Computed values

Compound	Case	Theory	Remark	¹⁷O quadrupolar coupling constant C_Q [MHz]
amorphous indium gallium zinc oxide with an atomic ratio of In:Ga:Zn = 1:4:1	O atom (bonded to 2 In and 1 Ga; 2.46 Å from the defect) at interstitial H (charge -1; as a hydroxyl; nearest metals Zn at 2.4 Å, Ga at 2.5 Å, Zn at 2.6 Å, Ga at 2.6 Å and In at 3.1 Å)	LAK on r²SCAN geometries	such values missed their lab check; a learned potential made the glass; metals trap two of the electrons, and in HSE06 such forms are almost never as stable as charge +1; includes a lasting rearrangement of the glass	4.71